Computed values

In experiments on Pt3 V1 (phase not stated), the ordered moment is 1 μB (for V, 1.7 K, atomically ordered). GGA-PBEsol gives Pt3 V1 (Pm3̄m) an electronic DOS in a window of about ±0.2 eV centered on the Fermi energy of 1.070 states/eV per atom, a spin polarization near E_F of 73.10 % and a maximum site-projected spin moment of 1.377 μ_B.
GGA-PBEsol gives the Au1 O2(001) surface (I4₁/amd) (4.7 Å thick film) an electronic DOS in a window of about ±0.2 eV centered on the Fermi energy of 1.732 states/eV per atom.